Computed values

According to DFT-r2SCAN, Au substituting for Si (Au_Si) in BaSi2 [#191] (12.5% Au-doped) has a lattice constant a of 4.194 Å, a lattice constant c of 5.080 Å, a mean distance from the doped site to its 3 nearest neighbours of 2.436 Å and a change in volume per atom of 2.745 %.
According to DFT-r2SCAN, CaIr2RhAl4 [R-3m] has a lattice constant a of 4.204 Å, a lattice constant c of 26.23 Å, a density of 7.887 g/cm³, a mean distance to the nearest neighbour of 2.572 Å and a shortest distance between two atoms of 2.431 Å.